First-principles data

| Compound | Space group | Case | experiment | Method | Remark | Result |
|---|---|---|---|---|---|---|
| Mo2IrNi | Pmmm | - | - | r2SCAN | - | density of states within about 0.2 eV of the Fermi level 0.675 states/eV per atom; mean Fermi velocity 3.996 10⁵ m/s; shear modulus (Hill average) 138.9 GPa; Young's modulus (Hill average) 359.9 GPa; Poisson's ratio (Hill average) 0.295; longitudinal speed of sound in a polycrystal 6.026 km/s |
| InSbTe3 | R3m | +4.5% [1-100]/[0001] shear strain | - | vdW-DF-cx | - | density of states within about 0.2 eV of the Fermi level 0.096 states/eV per atom |
| TiAu2Zn | P4/mmm | in the unit cell of ScAu2Zn | - | PBEsol | - | density of states within about 0.2 eV of the Fermi level 0.710 states/eV per atom; mean Fermi velocity 4.277 10⁵ m/s; spin polarisation near the Fermi level 28.81 %; largest spin moment on one atom 0.704 μB; Drude plasma energy (mean over directions) 4.946 eV; Drude plasma energy (in the basal plane) 4.959 eV |
| delafossite PdCoO2 | R-3m | +2.4% biaxial strain in the (0001) plane | - | HSE06 | - | density of states within about 0.2 eV of the Fermi level 0.079 states/eV per atom; energy relative to the unstrained cell 15.06 meV/atom; mean in-plane stress, positive in tension 9.472 GPa |
| B2 MgLa | Pm-3m | - | - | HISS | - | density of states within about 0.2 eV of the Fermi level 0.922 states/eV per atom; mean Fermi velocity 3.721 10⁵ m/s |
| rock-salt NbC | Fm-3m | +2% biaxial strain in the (110) plane, other dimensions held | - | r2SCAN | - | density of states within about 0.2 eV of the Fermi level 0.370 states/eV per atom; mean Fermi velocity 8.074 10⁵ m/s; Drude plasma energy (mean over directions) 7.411 eV; resistivity times mean free path, ρλ (mean over directions) 7.367 10⁻¹⁶ Ω m²; energy relative to the unstrained cell 20.02 meV/atom; mean in-plane stress, positive in tension 13.56 GPa |
| B2 NiAl | Pm-3m | - | - | MS-PBEl | - | density of states within about 0.2 eV of the Fermi level 0.413 states/eV per atom; mean Fermi velocity 7.031 10⁵ m/s |
| MgZr2Sn | P4/mmm | - | - | HSE12s | - | density of states within about 0.2 eV of the Fermi level 0.681 states/eV per atom; mean Fermi velocity 4.375 10⁵ m/s |
| HfZrMo2 | Fm-3m | - | - | r2SCAN | doubtful: the average over energy may be far from the value at the Fermi level itself, and can even change the other way | density of states within about 0.2 eV of the Fermi level 1.664 states/eV per atom |
| Ba4LiZn | P4/mmm | - | - | r2SCAN | - | density of states within about 0.2 eV of the Fermi level 1.176 states/eV per atom; Drude plasma energy (mean over directions) 2.434 eV; Drude plasma energy (in the basal plane) 2.571 eV; Drude plasma energy (along c) 2.135 eV; resistivity times mean free path, ρλ (mean over directions) 28.91 10⁻¹⁶ Ω m²; resistivity times mean free path, ρλ (in the basal plane) 24.63 10⁻¹⁶ Ω m² |
| TiSn2Se6 | C2/m | in the unit cell of HfSn2Se6 | - | LDA | - | density of states within about 0.2 eV of the Fermi level 0.296 states/eV per atom |
| CoNi3 | R-3m | - | CoNi3 (Fm-3m): ordered moment = 1.9 μB (for Co, neutron diffraction) | HSE06 | doubtful: the cells may be in different spin or electronic states, so their differences needn't come from the stated change | density of states within about 0.2 eV of the Fermi level 0.440 states/eV per atom; spin polarisation near the Fermi level -52.61 %; largest spin moment on one atom 2.128 μB |
| Zr2MoCu | P4/mmm | - | - | HSE06 | - | density of states within about 0.2 eV of the Fermi level 0.697 states/eV per atom; mean Fermi velocity 4.363 10⁵ m/s |
| Ca3In2Ga | Cmmm | - | - | LDA | - | density of states within about 0.2 eV of the Fermi level 0.463 states/eV per atom |
| Ta3W2Ru | P4/mmm | - | - | r2SCAN | - | density of states within about 0.2 eV of the Fermi level 0.468 states/eV per atom; Drude plasma energy (mean over directions) 5.156 eV; Drude plasma energy (in the basal plane) 5.375 eV; Drude plasma energy (along c) 4.690 eV; resistivity times mean free path, ρλ (mean over directions) 12.45 10⁻¹⁶ Ω m²; resistivity times mean free path, ρλ (in the basal plane) 11.65 10⁻¹⁶ Ω m² |
| CoGe2 | Pnnm | - | - | HSE06 | - | density of states within about 0.2 eV of the Fermi level 0.267 states/eV per atom |
| Co2IrAl3 | P4/mmm | - | - | r2SCAN | - | density of states within about 0.2 eV of the Fermi level 0.273 states/eV per atom; spin polarisation near the Fermi level 41.53 %; largest spin moment on one atom 0.454 μB |
| Pb2BiNbO6 | P4/mmm | - | - | mBEEF | - | density of states within about 0.2 eV of the Fermi level 0.171 states/eV per atom |
| Cu2CoSiSe2Te2 | C2 | - | - | PBEsol | not the ground state | density of states within about 0.2 eV of the Fermi level 0.589 states/eV per atom; spin polarisation near the Fermi level -36.33 %; largest spin moment on one atom 1.714 μB |
| GeSi6C | R3m | [1-100] axis strained uniaxially by +2.4% | - | BEEF-vdW | - | density of states within about 0.2 eV of the Fermi level 0.041 states/eV per atom; energy relative to the unstrained cell 4.972 meV/atom; uniaxial stress, positive in tension 3.614 GPa |
| Co2PdPt5 | I4/mmm | [001] axis strained uniaxially by -1.2% | - | PBEsol | - | density of states within about 0.2 eV of the Fermi level 1.354 states/eV per atom; spin polarisation near the Fermi level -46.08 %; largest spin moment on one atom 1.933 μB; uniaxial stress, positive in tension -2.582 GPa |
| HfMo3N4 | I4/mmm | - | - | PBEsol | - | density of states within about 0.2 eV of the Fermi level 0.636 states/eV per atom |
| MgSn5 | P-62m | [0001] axis strained uniaxially by +2.25% | - | HSE06 | doubtful: differences from other cells or methods may come from unequal k-meshes, smearings or other settings | density of states within about 0.2 eV of the Fermi level 0.530 states/eV per atom |
| AgInSb | P4/nmm | - | - | rSCAN | - | density of states within about 0.2 eV of the Fermi level 0.420 states/eV per atom |
| CoPdSi | F-43m | in the unit cell of IrPdSi | - | r2SCAN | - | density of states within about 0.2 eV of the Fermi level 0.556 states/eV per atom; mean Fermi velocity 4.906 10⁵ m/s; spin polarisation near the Fermi level -56.38 %; largest spin moment on one atom 0.508 μB |
| Co2Ni2GeSi | P4mm | - | - | optB88-vdW | - | density of states within about 0.2 eV of the Fermi level 1.185 states/eV per atom; spin polarisation near the Fermi level -39.57 %; largest spin moment on one atom 0.390 μB |
| Co3N | P6322 | +1.5% uniaxial strain along [0001] | - | LDA | - | density of states within about 0.2 eV of the Fermi level 1.333 states/eV per atom; spin polarisation near the Fermi level -39.03 %; largest spin moment on one atom 0.770 μB |
| Zr3C2 | R-3c | - | - | LDA (VWN) | - | density of states within about 0.2 eV of the Fermi level 0.596 states/eV per atom |
| Ru3AgCu2 | P4/mmm | - | - | SG4 | - | density of states within about 0.2 eV of the Fermi level 1.415 states/eV per atom |
| Ti3Zr | Pmm2 | - | - | TPSS | - | density of states within about 0.2 eV of the Fermi level 1.139 states/eV per atom; mean Fermi velocity 2.383 10⁵ m/s |
| YZrSnC | P-3m1 | - | - | HSEsol | - | density of states within about 0.2 eV of the Fermi level 0.317 states/eV per atom |
| AuCu | Pm-3m | - | - | r2SCAN+rVV10 | - | density of states within about 0.2 eV of the Fermi level 0.271 states/eV per atom; mean Fermi velocity 13.12 10⁵ m/s |